Calculated properties

Q: What does transition-state theory on ωB97M-V//r2SCAN+rVV10 with a CCSD(T) cluster correction give for the reaction O-SiMe2(NMe2)* + H2O2 → O-SiMe2(OOH)* + HNMe2 (co-reactant's ligand exchange; following O-H* + SiMe2(NMe2)2 → O-SiMe2(NMe2)* + HNMe2; the grafted Si is bonded to one O of the surface) on hydroxylated (101) surface of α-cristobalite SiO2, 4.9 OH nm⁻², all single silanols (1.63 nm² cell) (remark: r2SCAN+rVV10 missed its lab check on barriers; a higher saddle may lie on the way; a lower path may exist)?
A: The log10 of the rate constant of crossing the barrier in s⁻¹ (from the adsorbed state, 100 °C) is 0.3, the log10 of the rate constant of crossing the barrier in s⁻¹ (from the adsorbed state, 200 °C) is 2.8, the log10 of the rate constant of crossing the barrier in s⁻¹ (from the adsorbed state, 300 °C) is 4.5 and the log10 of the rate constant of crossing the barrier in s⁻¹ (from the adsorbed state, 400 °C) is 5.7.

Task: estimate the transition-state theory on RPBE//r2SCAN+rVV10 result for the reaction Br* + H* → HBr(g) (recombinative desorption) at the two atoms of the upper terrace's last dimer (Ge-Br and Ge-H) on otherwise H-covered Si(001)-2×1 with rebonded SB steps (4.73 nm² cell) (remark: r2SCAN+rVV10 missed its lab check on barriers; a lower path may exist; the products lie above the transition state; the saddle may be that of another motion).
Answer: log10 of the rate constant of crossing the barrier in s⁻¹ (400 °C) 1.5, log10 of the rate constant of crossing the barrier in s⁻¹ (600 °C) 4.5, log10 of the rate constant of crossing the barrier in s⁻¹ (800 °C) 6.3 and log10 of the rate constant of crossing the barrier in s⁻¹ (1000 °C) 7.6

Task: estimate the transition-state theory on HSE06-D3(BJ)//r2SCAN+rVV10 with a ωB97M-V cluster correction result for the reaction NH3(g) → NH2* + H* (dissociative adsorption) at the two atoms of the upper terrace's last dimer (bare Si and bare Si) on otherwise H-passivated Si(001)-2×1 surface with rebonded SB steps (4.73 nm² cell) (remark: r2SCAN+rVV10 missed its lab check on barriers).
Answer: log10 of the rate constant of crossing the barrier in s⁻¹ (from the adsorbed state, 1000 °C) 9.9

Q: What does transition-state theory on HSE06-D3(BJ)//r2SCAN+rVV10 give for the reaction OH* + aniline → NHPh* + H2O (surface group's replacement) on (010)-oriented β-Ga2O3 with a hydroxylated surface, 5.8 terminal and 5.8 bridge-bonded OH per nm² (1.37 nm² cell) (remark: not checked against measurements; a higher saddle may lie on the way; the barrier may be largely the molecule's release from another site; the products lie above the transition state)?
A: The log10 of the rate constant of crossing the barrier in s⁻¹ (from the adsorbed state, 100 °C) is 1.1, the log10 of the rate constant of crossing the barrier in s⁻¹ (from the adsorbed state, 200 °C) is 3.6, the log10 of the rate constant of crossing the barrier in s⁻¹ (from the adsorbed state, 300 °C) is 5.3 and the log10 of the rate constant of crossing the barrier in s⁻¹ (from the adsorbed state, 400 °C) is 6.4.

Task: estimate the transition-state theory on rev-vdW-DF2//r2SCAN+rVV10 result for the reaction Cl* + H* → HCl(g) (recombinative desorption; both atoms leave one Ge atom) with both atoms from the first of two neighbouring top atoms that aren't dimerised (GeH-Cl and GeH-H) on otherwise H-covered Ge(001)-2×1 under −1.5% in-plane strain (2.48 nm² cell) (remark: r2SCAN+rVV10 missed its lab check on barriers).
Answer: log10 of the rate constant of crossing the barrier in s⁻¹ (300 °C) 0.0, log10 of the rate constant of crossing the barrier in s⁻¹ (400 °C) 2.1 and log10 of the rate constant of crossing the barrier in s⁻¹ (500 °C) 3.6

Q: What does transition-state theory on HSE06-D3(BJ)//r2SCAN+rVV10 with a CCSD(T) cluster correction give for the etch step (*N)2(*NH)Si(OH) + HF(g) + H2O(g) → (*N)2(*NH)SiF + H2O(g) + H2O(g) (HF replacing OH, with H2O as the proton's relay) on β-Si3N4(0001) with 6.0 × 10¹⁴ NH2/cm² and 6.0 × 10¹⁴ NH/cm² (1.50 nm² cell) (remark: r2SCAN+rVV10 missed its lab check on barriers; a higher saddle may lie on the way)?
A: The log10 of the rate constant of crossing the barrier in s⁻¹ (from the adsorbed state, 25 °C) is -19.0, the log10 of the rate constant of crossing the barrier in s⁻¹ (from the adsorbed state, 250 °C) is -6.0 and the log10 of the rate constant of crossing the barrier in s⁻¹ (from the adsorbed state, 600 °C) is 0.9.

Q: What does transition-state theory on rev-vdW-DF2//r2SCAN+rVV10 give for the reaction SiH3CH3(g) → SiH2CH3* + H* (dissociative adsorption) at the two atoms of one dimer (bare Ge and bare Ge) on clean Si0.75Ge0.25(001)-2×1, strained to the lattice of Si (−1.0%) (2.36 nm² cell) (remark: r2SCAN+rVV10 missed its lab check on barriers; one random arrangement of the alloy)?
A: The log10 of the rate constant of crossing the barrier in s⁻¹ (from the adsorbed state, 800 °C) is 9.1 and the log10 of the rate constant of crossing the barrier in s⁻¹ (from the adsorbed state, 1000 °C) is 9.6.